crystal	symmetry	system	theory	result
Rb2GeS3	C2/m	-	r2SCAN+rVV10	r2SCAN Boltzmann-transport lattice thermal conductivity κ_l along the best-conducting direction at 300 K 0.87 W m⁻¹ K⁻¹
CdSe (cadmium selenide)	P3221	-	r2SCAN+rVV10	r2SCAN Boltzmann-transport lattice thermal conductivity κ_l along the best-conducting direction at 300 K 0.79 W m⁻¹ K⁻¹
Al4TiO8	C2/m	-	r2SCAN	r2SCAN Boltzmann-transport lattice thermal conductivity κ_l along the best-conducting direction at 300 K 30.71 W m⁻¹ K⁻¹
InAsSe	Pbam	temperature: 300, grain: 20	r2SCAN+rVV10	r2SCAN Boltzmann-transport lattice thermal conductivity κ_l along the best-conducting direction at 300 K 10.64 W m⁻¹ K⁻¹; isotropic average of the lattice thermal conductivity tensor at 300 K without isotopic disorder (phonon Boltzmann equation, r2SCAN meta-GGA) 4.32 W m⁻¹ K⁻¹; four-phonon contribution to the total scattering rate of heat-carrying phonons at 300 K (BTE, r2SCAN) 10.9 %; mean free path above which phonons carry half of the heat at 300 K (Boltzmann transport, r²SCAN) 36.8 nm; r2SCAN-BTE κ_l ∥ a at 300 K 0.76 W m⁻¹ K⁻¹; lattice thermal cond. κ_latt ∥ b (T = 300 K, r2SCAN, Boltzmann eq.) 1.40 W m⁻¹ K⁻¹
AgGaSeS	Cc	-	r2SCAN	r2SCAN Boltzmann-transport lattice thermal conductivity κ_l along the best-conducting direction at 300 K 0.81 W m⁻¹ K⁻¹
BeO	P42/mnm	-	r2SCAN	r2SCAN Boltzmann-transport lattice thermal conductivity κ_l along the best-conducting direction at 300 K 296.65 W m⁻¹ K⁻¹; r2SCAN isotope effect P = (κ_pure − κ_nat)/κ_nat on the lattice thermal conductivity at 300 K 0.81 %
Tb2ZrSe5	Pnma	-	r2SCAN	r2SCAN Boltzmann-transport lattice thermal conductivity κ_l along the best-conducting direction at 300 K 1.94 W m⁻¹ K⁻¹
Al2AsP	P-4m2	-	r2SCAN	r2SCAN Boltzmann-transport lattice thermal conductivity κ_l along the best-conducting direction at 300 K 69.32 W m⁻¹ K⁻¹
ilmenite cadmium metastannate	R-3	-	r2SCAN	r2SCAN Boltzmann-transport lattice thermal conductivity κ_l along the best-conducting direction at 300 K 9.27 W m⁻¹ K⁻¹; r2SCAN isotope effect P = (κ_pure − κ_nat)/κ_nat on the lattice thermal conductivity at 300 K 1.44 %
Ti3WN6	Cmc21	-	r2SCAN	r2SCAN Boltzmann-transport lattice thermal conductivity κ_l along the best-conducting direction at 300 K 6.48 W m⁻¹ K⁻¹
kochkarite (PbBi4Te7)	-	-	r2SCAN+rVV10	r2SCAN Boltzmann-transport lattice thermal conductivity κ_l along the best-conducting direction at 300 K 1.54 W m⁻¹ K⁻¹
Ba4Bi2O	I4mm	-	r2SCAN	r2SCAN Boltzmann-transport lattice thermal conductivity κ_l along the best-conducting direction at 300 K 1.47 W m⁻¹ K⁻¹
HfSnO4	P2/c	temperature: 300, grain: 20	r2SCAN	r2SCAN Boltzmann-transport lattice thermal conductivity κ_l along the best-conducting direction at 300 K 18.71 W m⁻¹ K⁻¹; isotropic average of the lattice thermal conductivity tensor at 300 K without isotopic disorder (phonon Boltzmann equation, r2SCAN meta-GGA) 16.05 W m⁻¹ K⁻¹; four-phonon contribution to the total scattering rate of heat-carrying phonons at 300 K (BTE, r2SCAN) 3.0 %; mean free path above which phonons carry half of the heat at 300 K (Boltzmann transport, r²SCAN) 76.9 nm; r2SCAN-BTE κ_l ∥ a at 300 K 16.68 W m⁻¹ K⁻¹; lattice thermal cond. κ_latt ∥ b (T = 300 K, r2SCAN, Boltzmann eq.) 12.50 W m⁻¹ K⁻¹
CdAsP	I212121	-	r2SCAN	r2SCAN Boltzmann-transport lattice thermal conductivity κ_l along the best-conducting direction at 300 K 5.55 W m⁻¹ K⁻¹
ErMoO4Br	P-1	-	r2SCAN	r2SCAN Boltzmann-transport lattice thermal conductivity κ_l along the best-conducting direction at 300 K 1.62 W m⁻¹ K⁻¹
SrCaMgP2	Cmc21	-	r2SCAN+rVV10	r2SCAN Boltzmann-transport lattice thermal conductivity κ_l along the best-conducting direction at 300 K 4.44 W m⁻¹ K⁻¹